First-principles data

SrFeO6I (P312), Cl substituting for I, 1 in 6 by DFT (r2SCAN) (remark: not the ground state) → net μ_spin per cell 30 Bohr magnetons, max. atomic spin moment m_s 4.049 Bohr magnetons